- BaLaFe<sub>8</sub> in I4/mmm, No. 139: r2SCAN meta-GGA density 6.21 g/cm³, energy above competing phases 75 meV/atom, cohesive energy 4.25 eV/atom, states at Fermi level 0.82 per eV per atom
- Ta3Os3Be2Si in P-62m: r2SCAN meta-GGA density 15.51 g/cm³, energy above competing phases 122 meV/atom, cohesive energy 7.18 eV/atom, states at Fermi level 0.45 per eV per atom